Mg2ScSn (P4/mmm, #123), Bi_Sn defect, sublattice concentration 1/8 by r2SCAN → a 4.368 Å, c 4.569 Å, average of the 12 shortest interatomic distances from the doping site 3.180 Å, relative change in mean atomic volume 0.692 %